First-principles data

We ran rVV10 on TaNb2S6H3 [Cm] and found that its hole effective mass (harmonic mean over directions) is 1.048 mₑ, its modulus of rigidity (Hill average) is 34.07 GPa, its Young's modulus (Voigt–Reuss–Hill average) is 85.62 GPa and its ν_VRH is 0.257.

We ran r2SCAN meta-GGA on the sodium strontium tin sulfide Na₂SrSnS₄ [#121] and found that its hole effective mass (harmonic mean over directions) is 0.962 mₑ.

When the magnesium zinc sulfide Mg₄ZnS₅ [#119] is calculated with mBJ, the hole effective mass (harmonic mean over directions) is 1.234 mₑ.

When Na₂Sc₂SeTe₃ [#5] is calculated with DFT-LDA, the hole effective mass (harmonic mean over directions) is 0.807 mₑ.